Computed values

Ru2CeB2 (Fddd) by DFT (r2SCAN) → electrons per atom (filled shells, B 2p) 2.3, band centre from the Fermi level (filled shells, B 2p) -3.33 eV
PaLa3Cs4Se8 (R-3m) by r²SCAN+rVV10 → electrons per atom (filled shells, Cs 5p) 6.0, band centre from the Fermi level (filled shells, Cs 5p) -10.38 eV, electrons per atom (filled shells, La 5d) 1.8, electrons per atom (filled shells, La 4f) 0.2, band centre from the Fermi level (filled shells, La 4f) -3.11 eV, electrons per atom (filled shells, Pa 6d) 2.2